Formula; Symmetry; Case; Theory; Cell volume per atom [Å³/atom]
Sn₂Ge₃SiN₈; R3m; -0.75% uniaxial strain along [0001]; PET-OMat-S (machine-learned potential); 11.0
Y₂RuSi; Amm2; -; vdW-DF3-opt2; 21.4
YIn4N5; I-4m2; -; GGA-PBEsol; 15.9
Mg4CuGa; I422; -3% biaxial strain in the (100) plane; r²SCAN; 18.5
CaAg₃Ga₂; Cmmm; -; HISS; 19.9
Hg₅Zn₂Te₇; I4̄m2; -; rev-vdW-DF2; 34.7
Na2YBiTe3Se; Pm; +1% biaxial strain in the (010) plane; GGA-PBEsol; 30.4
Au₂AgCd; P4/mmm; -; TM; 17.6